Crystal & Space group & Method & Result \\
\hline
La2SeCl2F2 & R-3m & r²SCAN+rVV10 & magnetization M 0.00 μ_B/atom \\
Gd$_{2}$Pt$_{11}$ & P6/mmm & GGA-PBE & computed E$_{g}$ 0.00 eV \\